Simulation summary

Formula & Space group & Theory & Remark & ΔHf [eV/atom] \\
\hline
VRb₂F₄ & I4/mmm, No. 139 & DFT (r2SCAN) & - & -3.05 \\
Al₄InP₄Sb & R3m, No. 160 & BEEF-vdW & - & -0.40 \\
SnGa₂ZnN₄ & I4̄, No. 82 & DFT (LDA) & - & -0.53 \\
CoNiZnGa & I-4m2 & hybrid DFT (HSE06) & - & -0.13 \\
AlIn₃N₃As & Cm, No. 8 & DFT-PBEsol & - & -0.12 \\
PtNiTe4 & P2/m & vdW-DF-C09 & - & -0.18 \\
Ni₂Cu₄Ti₂B & I4/mmm, No. 139 & r2SCAN+rVV10 & - & -0.01 \\
GeSSe & I2₁2₁2₁, No. 24 & rSCAN & - & -0.35 \\
C3Ge3Si2 & Pmm2 & DFT-PBEsol & - & 0.32 \\
Si₄GePd₃ & R3, No. 146 & DFT-PBEsol & - & -0.20 \\
Ga₄N₂PAs & R3m, No. 160 & hybrid DFT (HSE06) & - & -0.16 \\
La₂AsSe & R3̄m, No. 166 & r2SCAN+D3(BJ)-ATM & - & -2.12 \\
BeZn2S3 & Imm2 & DFT-PBEsol & - & -0.91 \\
Ca3Hg2Ga & P4/mmm & DFT-PBEsol & - & -0.56 \\
Ga₂Al & Fd3̄m, No. 227 & MS-B86bl & - & 0.15 \\
In2GaAl3N6 & P31m & DFT (LDA) & doubtful: it includes the strain energy of another functional's geometry & -0.95 \\
Ru₅CoTa₂ & I4/mmm, No. 139 & OFR2 & - & -0.17 \\
Au₄NiMg₂ & I4/mmm, No. 139 & PET-OMat-S (machine-learned potential) & - & -0.36 \\
Na3InI3Cl3 & P1 & DFT (r2SCAN) & - & -1.51 \\
Sb₂SSeTe & P2₁/m, No. 11 & HSE06+D3(BJ) & doubtful: it includes the strain energy of another functional's geometry & -0.21 \\
Pb₅GeSe₆ & C2/m, No. 12 & MACE-MPA-0 (machine-learned potential) & - & -0.50 \\
CsKCd2OSe2 & Cm & DFT-PBEsol & - & -1.01 \\
InMoTiC & P6̄m2, No. 187 & PET-OMAD-S (machine-learned potential) & - & -0.48 \\
HfNb₅ & C2/m, No. 12 & PET-OMAD-S (machine-learned potential) & - & 0.03 \\